r2SCAN+rVV10 gives a gain peak (mostly the O-H stretch of hydrogen-bonded OH bonded to Si) in the infrared difference spectrum (after less before, reacting groups only, field normal to the surface, 20 cm-1 line width) of the step O-HfBr3* + NH3 → O-HfBr2(NH2)* + HBr (earlier: HfBr4 binds at O-H and loses Br as HBr) on α-cristobalite SiO2(101) slab bearing 4.9 single silanols (≡Si-OH) per square nanometer of surface (1.6 nm² cell) (remark: such values missed their lab check in r2SCAN+rVV10; the product may have lower forms) a vibrational frequency in the harmonic approximation of 3120 cm⁻¹.